DFT results

We ran HSE06 on a nearest-neighbor F(O)–Mg(Al) pair in theta-aluminum(III) oxide (lowest formation energy configuration for each q) (remark: not checked against measurements) and found that its change in formation energy at a hydrostatic volume change of -1.5% (charge -2, Fermi level at the valence band top) is 192 meV, its change in formation energy at a hydrostatic volume change of +1.5% (charge -2, Fermi level at the valence band top) is -195 meV, its change in formation energy at -2% biaxial strain in the (001) plane (charge -2, Fermi level at the valence band top) is 260 meV, its change in formation energy at -1% strain under uniaxial stress along [100] (charge -2, Fermi level at the valence band top) is 23 meV and its change in formation energy at +1% strain under uniaxial stress along [100] (charge -2, Fermi level at the valence band top) is -22 meV.
When a nearest-neighbor F(N)–Sn(Ga) pair in gallium mononitride (GaN) (lowest formation energy configuration for each q) is calculated with HSE06 (remark: the pair may not be bound; not checked against measurements), the change in formation energy at a hydrostatic volume change of -1.5% (charge +3, Fermi level at the valence band top) is 274 meV, the change in formation energy at a hydrostatic volume change of +1.5% (charge +3, Fermi level at the valence band top) is -270 meV, the change in formation energy at -2% biaxial strain in the (001) plane (charge +3, Fermi level at the valence band top) is 848 meV, the change in formation energy at +2% biaxial strain in the (001) plane (charge +3, Fermi level at the valence band top) is -444 meV, the change in formation energy at -1% strain under uniaxial stress along [100] in the most favourable orientation (charge +3, Fermi level at the valence band top) is 254 meV and the change in formation energy at +1% strain under uniaxial stress along [100] in the most favourable orientation (charge +3, Fermi level at the valence band top) is -39 meV.
When a nearest-neighbor N(C)–S(C) pair in 4H-carborundum (lowest formation energy configuration for each q) is calculated with HSE06 (remark: not checked against measurements), the change in formation energy at a hydrostatic volume change of -1.5% (charge +1, Fermi level at the valence band top) is 197 meV, the change in formation energy at a hydrostatic volume change of +1.5% (charge +1, Fermi level at the valence band top) is -197 meV, the change in formation energy at -2% biaxial strain in the (001) plane (charge +1, Fermi level at the valence band top) is 630 meV, the change in formation energy at +2% biaxial strain in the (001) plane (charge +1, Fermi level at the valence band top) is -748 meV, the change in formation energy at -1% strain under uniaxial stress along [100] in the most favourable orientation (charge +1, Fermi level at the valence band top) is 135 meV and the change in formation energy at +1% strain under uniaxial stress along [100] in the most favourable orientation (charge +1, Fermi level at the valence band top) is -154 meV.
We ran HSE06 on As on Ga's site next to C on As's site in zinc-blende GaAs [F-43m] (in its lowest form at each charge) and found that its change in formation energy at a hydrostatic volume change of -1.5% (charge -1, Fermi level at the valence band top) is -119 meV, its change in formation energy at a hydrostatic volume change of +1.5% (charge -1, Fermi level at the valence band top) is 112 meV, its change in formation energy at -2% biaxial strain in the (001) plane in the most favourable orientation (charge -1, Fermi level at the valence band top) is -304 meV, its change in formation energy at +2% biaxial strain in the (001) plane in the most favourable orientation (charge -1, Fermi level at the valence band top) is -12 meV, its change in formation energy at -1% strain under uniaxial stress along [110] in the most favourable orientation (charge -1, Fermi level at the valence band top) is -119 meV and its change in formation energy at +1% strain under uniaxial stress along [110] in the most favourable orientation (charge -1, Fermi level at the valence band top) is -26 meV.